| Compound | Case | Method | Remark | Result |
|---|---|---|---|---|
| the gas-phase reaction SnMe3(dmp) → SnMe3 + dmp | dmp: 3-dimethylaminopropyl | PBE0-D3(BJ) | - | Sn-C internuclear distance to the outgoing ligand in the undissociated reactant 2.164 Å; Sn-N internuclear distance to the outgoing ligand in the undissociated reactant 3.173 Å; total Mayer-Wiberg bond order to the leaving ligand 0.89; relaxed force constant of the bond that breaks 202 N/m; net charge on the dissociating ligand in the undissociated reactant from Bader analysis -0.38 e; non-ZPE-corrected dissociation energy to fragments in their unrelaxed geometries 332 kJ/mol |
| three-coordinated Si defect (2 × N, 1 × O neighbors) near the interface of Si(001) with Si2N2O | 3.5 Å into the amorphous Si2N2O from interface 1, total charge 0, reaction: Si• + H2O → Si-OH + H | RPBE + transition-state theory with a kT/h prefactor | one path at one site in one model; the released atom ends up bonded, not free; not checked against measurements | log₁₀ of the forward reaction rate (s⁻¹) including zero-point energy at 125 °C 1.2; log₁₀ of the forward reaction rate (s⁻¹) including zero-point energy at 400 °C 6.2; log10(k_rev/s⁻¹) with zero-point energy correction at 125 °C -1.7; log10(k_rev/s⁻¹) with zero-point energy correction at 400 °C 4.5 |